Calculated properties

Compound & Case & Theory & Remark & Result \\
\hline
CH$_{2}$C(O)CHC(CH$_{2}$)O adsorbed on O-precovered Rh(111) with 6.0 O atoms per nm² & simulation cell of 1.01 nm² in the surface plane & rev-vdW-DF2 & this method missed its lab check on clean surfaces & formation energy w.r.t. CH$_{4}$(g) + H$_{2}$O(g) + H$_{2}$(g) 5.28 eV; change in adsorption energy relative to the clean surface (positive = weaker binding) 0.81 eV \\
AlH2 adsorbed on Al/Sc-terminated Al3Sc(111) & - & rev-vdW-DF2 & this method missed its lab check; some starts fell apart, so it may be short-lived & E$_{f}$ relative to Al(s) and H$_{2}$(g) -0.49 eV \\
N on O's site in amorphous In-Zn oxide (In:Zn = 1:5) & at an O site originally bonded to Zn at 2.08 Å, Zn at 2.08 Å, In at 2.20 Å, In at 2.31 Å, Fermi level at the conduction band minimum, against ½N2 and ½O2 & r2SCAN meta-GGA & a learned potential made the glass; not checked against measurements, and a related check on crystals missed; a single hole may be bound too weakly; one site in one model & defect formation energy E^f[X^q] for q = 0 4.53 eV \\
CH$_{3}$CNCH$_{3}$ adsorbed on the Al-terminated θ-CuAl$_{2}$(001) surface & - & RPBE//rev-vdW-DF2 & the same calculation in rev-vdW-DF2 missed its lab check & formation energy w.r.t. CH$_{4}$(g) + NH$_{3}$(g) + H$_{2}$(g) 3.38 eV \\
Ir(CH$_{2}$CHCH$_{2}$)$_{2}$(CH$_{2}$CHCH) adsorbed on the Ir (211) facet & - & r2SCAN+rVV10//rev-vdW-DF2 & the same calculation in rev-vdW-DF2 missed its lab check; some starts fell apart, so it may be short-lived & energy of formation from Ir(s), CH$_{4}$(g) and H$_{2}$(g) 5.61 eV \\
SiCH3 adsorbed on the Si-terminated TaSi2(10-12) surface & - & rev-vdW-DF2 & this method missed its lab check & formation energy w.r.t. CH$_{4}$(g) + SiH$_{4}$(g) + H$_{2}$(g) -0.57 eV \\
cyclo-C(CHCH)CHCHCHCH_ads at the Ni(111) surface & - & rev-vdW-DF2 & this method missed its lab check & formation energy (reference species: CH$_{4}$(g), H$_{2}$(g)) 6.33 eV \\
fluorine-on-oxygen substitutional defect in amorphous indium-gallium-zinc oxide (In:Ga:Zn molar ratio of 1:2:1) & site bonds in the undoped host: Ga–O 1.83 Å, In–O 2.06 Å, Zn–O 2.19 Å, E$_{F}$ = E$_{VBM}$ + E$_{g}$, atomic references ½F$_{2}$ and ½O$_{2}$ & HSE06 hybrid DFT & a learned potential made the glass; not checked against measurements; one site in one model; may include the glass's own relaxation; includes a lasting rearrangement of the glass & defect formation energy E^f[X^q] for q = -1 0.12 eV \\
RuF2 on the Ru/Si-terminated CsCl-type RuSi(110) surface & - & optB88-vdW//rev-vdW-DF2 & the same calculation in rev-vdW-DF2 missed its lab check & energy of formation from Ru(s), HF(g) and H$_{2}$(g) 0.62 eV \\
O interstitial defect in amorphous InGaZnO$_{4}$ & at a site where it rests at charge 0 as a peroxide ion, with O bonded to Ga at 1.88 Å, Zn at 1.98 Å, and O bonded to Zn at 2.02 Å, In at 2.45 Å, Fermi level at the conduction band minimum, against ½O2 & HSE06 (relaxed in HSE06) & a learned potential made the glass; not checked against measurements, and a related check on crystals missed; one site in one model; includes a lasting rearrangement of the glass & defect formation energy E^f[X^q] for q = -1 -0.04 eV; defect formation energy E^f[X^q] for q = -2 -1.51 eV \\
nitrogen-on-oxygen substitutional defect in amorphous indium-gallium-zinc oxide (In:Ga:Zn molar ratio of 2:3:1) & where the host O had bonds of 1.98 Å to Ga and 2.14, 2.20 and 2.28 Å to In, Fermi level at the bottom of the conduction band, with respect to 1/2 N$_{2}$ and 1/2 O$_{2}$ & HISS & a learned potential made the glass; not checked against measurements, and a related check on crystals missed; one site in one model & defect formation energy E^f[X^q] for q = +1 5.81 eV; defect formation energy E^f[X^q] for q = -1 3.41 eV \\
Ta(CH3)Cl2 adsorbed on Al-terminated Al3Ta(110) & - & RPBE//rev-vdW-DF2 & the same calculation in rev-vdW-DF2 missed its lab check & formation energy (reference phases: Ta(s), CH$_{4}$(g), HCl(g), H$_{2}$(g)) -1.13 eV \\
CH$_{2}$C(CH)O adsorbed on the Si-terminated NiSi$_{2}$(111) surface & - & rev-vdW-DF2 & this method missed its lab check & formation energy w.r.t. CH$_{4}$(g) + H$_{2}$O(g) + H$_{2}$(g) 3.16 eV \\
an interstitial N2 molecule in amorphous In-Ga oxide (In:Ga = 3:1) & at a site beside a void where it rests at charge 0 as an N2 molecule, with N bonded to no metal, and N bonded to no metal, Fermi level at the conduction band minimum, against N2 gas & HISS & a learned potential made the glass; not checked against measurements; without dispersion; one site in one model & defect formation energy E^f[X^q] for q = 0 1.45 eV \\
adsorbed AlH(CH$_{2}$CHCH$_{2}$) on Al/Ni-terminated NiAl(110) & - & rev-vdW-DF2 & this method missed its lab check & energy of formation from Al(s), CH$_{4}$(g) and H$_{2}$(g) 2.13 eV \\
AlH(Me-amd) adsorbed on Al-terminated RuAl(100) & Me-amd: N,N'-dimethylacetamidinate & RPBE//rev-vdW-DF2 & the same calculation in rev-vdW-DF2 missed its lab check; some starts fell apart, so it may be short-lived & formation energy (reference phases: Al(s), CH$_{4}$(g), NH$_{3}$(g), H$_{2}$(g)) 4.48 eV \\